compound, symmetry, case, functional, remark, result, experiment
CuAu-I-type MnPt, -, ε_biax = +1% in the (110) plane, PBEsol, not the ground state, total magnetic moment per atom 2.12 μB/atom, -
rhombohedral ZrNb4N5, R-3m, cell parameters taken from Nb4TaN5, LDA, -, mean nearest-neighbor separation 2.170 Å; mean distance between the zirconium site and the 6 closest atoms 2.221 Å, -
monoclinic NaKH2S2, Pm, -, HSE06@PBE, -, calculated energy gap 3.89 eV, -
trigonal VGaC2, P3m1, -, PBEsol, -, hole eff. mass (directional harmonic avg.) 0.770 mₑ, -
rhombohedral YLiTe2, R-3m, -, LDA, without LO-TO splitting, highest phonon wavenumber at q = 0 (without LO–TO splitting) 238 cm⁻¹, -
orthorhombic SnTiSi2O8, Pmmm, -, PBE, -, hole eff. mass (directional harmonic avg.) 1.839 mₑ, -
orthorhombic In2NAs, Pmn21, -, r2SCAN, -, volume per atom 21.1 A^3/atom, -
tetragonal PdLi2H2, I4/mmm, -, SevenNet-0 (machine-learned potential), -, volume per atom 10.0 A^3/atom, -
trigonal Ga2InP2As, P3m1, under 2 GPa, PBEsol, -, lowest q = 0 optical phonon frequency ν_opt (minus sign if imaginary) 42.56 cm⁻¹, -
rutile MgF2, -, ε_biax = -2.4% in the (001) plane, HSE06, -, calculated energy gap 9.51 eV, unstrained MgF2 (P42/mnm): band gap 12.0 eV
monoclinic NiCo2PtB4, Pm, ε_biax = -1.5% in the (100) plane, PBEsol, -, volume per atom 8.3 A^3/atom, -
tetragonal AgKO, I4/mmm, -, PET-OMAD-S (machine-learned potential), -, Voigt–Reuss–Hill shear modulus 12.69 GPa; Young's modulus (Voigt–Reuss–Hill average) 33.50 GPa; elastic stiffness constant C11 54.90 GPa; elastic stiffness constant C12 26.29 GPa; elastic stiffness constant C13 15.66 GPa; elastic stiffness constant C33 54.86 GPa, -
rhombohedral Cd2SeTe, R3m, ε_biax = -3% in the (0001) plane, bond-order (force field), -, volume per atom 29.6 A^3/atom, -
trigonal AlGa3In2As6, P3m1, ε_biax = +0.5% in the (0001) plane, LDA, -, volume per atom 24.2 A^3/atom, -
trigonal Sn4C3Ge, P3m1, ε_biax = -2.4% in the (11-20) plane, rev-vdW-DF2, -, a-axis lattice constant 3.663 Å; cell length c 12.46 Å; density 6.541 g/cm^3; mean nearest-neighbor separation 2.232 Å; minimum first-shell distance around C 2.177 Å; longest C bond length in the first coordination shell 2.248 Å, -
trigonal MoVS2Se2, P3m1, ε_biax = +1.5% in the (0001) plane, PBE+D3(BJ), -, out-of-plane strain ε_⊥ for the (0001) orientation -0.663 %, -
W2Se3Te, -, "sheet, +2.25% uniaxial strain in its plane, at right angles to a shortest lattice vector", r2SCAN, doubtful, ionization potential 5.42 eV, -
rhombohedral GeSi7, R3, ε_biax = -0.5% in the (0001) plane, PBEsol, -, volume per atom 18.2 A^3/atom, -
monoclinic WTa2S6, Cm, "+2% biaxial strain parallel to (001), zero out-of-plane strain", PBE+D3(BJ), -, mean nearest-neighbor separation 2.441 Å; minimum first-shell distance around S 2.431 Å; longest S bond length in the first coordination shell 2.477 Å, -
Cu3Zn2O5, R-3m, -, PBEsol, -, ΔE_f -0.77 eV/atom, -
monoclinic CsHSO4, P21/c, -1.6% strain applied along the [100] axis, HSE06@PBE, -, calculated smallest direct gap 7.578 eV, -
tetragonal Pb2SSe, P4/mmm, -, LDA (VWN), doubtful: it includes the strain energy of another functional's geometry, total energy with respect to the Amm2 structure -36.99 meV atom⁻¹, -
CsCl-type CoFe, -, -, LDA, -, total magnetic moment per atom 2.14 μB/atom, saturation moment per atom 2.4 μB (nearly complete atomic order)
trigonal NiPtRu2, P3m1, ε_biax = -1% in the (0001) plane, LDA, -, average electron speed at the Fermi level 3.217 10⁵ m/s, -
GaAlNP, P3m1, +2.4% uniaxial strain along [11-20], PBEsol, -, a-axis lattice constant 3.496 Å; cell length c 5.796 Å; density 3.773 g/cm^3; mean nearest-neighbor separation 2.030 Å; minimum first-shell distance around Ga 2.076 Å; longest Ga bond length in the first coordination shell 2.339 Å, -
HfTa4C5, C2/m, -, PBE, doubtful: it includes the strain energy of another functional's geometry, ΔE_f -0.73 eV/atom, -
tetragonal Au2ThGe2, P4/nmm, -, r²SCAN+SOC, -, volume per atom 20.5 A^3/atom, -
MoSeTe, -, sheet, PBEsol, doubtful, average electron effective mass 0.65 mₑ, -
AlBP2, P3m1, -1% biaxial strain in the (0001) plane, PET-OMat-S (machine-learned potential), -, volume per atom 15.9 A^3/atom, -
tetragonal ZrTiBa2O6, P4/mmm, -, PBE, -, volume per atom 14.2 A^3/atom, -
ZnGeN2, P3m1, +1.5% biaxial strain in the (0001) plane, PBEsol, doubtful, minimum first-shell distance around N 1.786 Å, -
NbMoPt6, P-6m2, +1% uniaxial strain along [0001], PET-OMat-S (machine-learned potential), -, E(ε) − E(0) 1.400 meV atom⁻¹; σ_uniaxial (tensile > 0) 2.808 GPa, -